compound & symmetry & system & functional & remark & result \\
\hline
orthorhombic BiCu2LaO2Se2 & Cmm2, No. 35 & constrained to the LaCu2BiO2Te2 lattice & PBEsol & - & calculated Eg (direct) 0.442 eV \\
rhombohedral Pb2Ca & R-3m, No. 166 & - & r²SCAN & - & volumetric mass density 7.395 g/cc; mean nearest-neighbor separation 3.162 Å; a 4.671 Å; cell length c 16.20 Å; ⟨d⟩ from the Pb site to its 7 NNs 3.239 Å \\
monoclinic Al5Ni3 & C2/m, No. 12 & - & optPBE-vdW & - & density of states within about 0.2 eV of the Fermi energy 0.344 states/eV per atom \\
CsFe2Sb2 & I4/mmm & - & r2SCAN+SOC & - & density of states within about 0.2 eV of the Fermi energy 0.516 states/eV per atom; largest single-site spin moment (m_max) 2.393 Bohr magnetons; maximum absolute local orbital moment 0.066 Bohr magnetons \\
tetragonal Al2CuNi & P4/mmm, No. 123 & -1% (001) biaxial strain & PBEsol & - & cell volume per atom 12 Å³ per atom \\
tetragonal Hg2GeSe4 & I-42m, No. 121 & - & rVV10 & doubtful: it includes the strain energy of another functional's geometry & heat of formation -0.1 eV per atom \\
rhombohedral Zn3Be2S5 & R3m, No. 160 & under 2.5 GPa & PBEsol & - & calculated bandgap energy 2.5 eV \\
hexagonal SnGaPt2Mg4 & P-6m2, No. 187 & +0.5% axial strain in the [1-100] direction & HSE06 & - & calculated bandgap energy 0.0 eV \\
rhombohedral PbCu3 & R-3m, No. 166 & - & EAM (force field) & - & Debye temperature derived from elastic moduli 217.2 K \\
tetragonal Mo2N & - & - & SCAN & - & density of states within about 0.2 eV of the Fermi energy 0.658 states/eV per atom \\
orthorhombic OsTa5 & Cmmm, No. 65 & - & r²SCAN & - & cell volume per atom 17 Å³ per atom \\
tetragonal Pb2Co2Ir2ZrHf & P-4m2, No. 115 & - & LDA & - & magnetic moment 0.2 Bohr magnetons per atom \\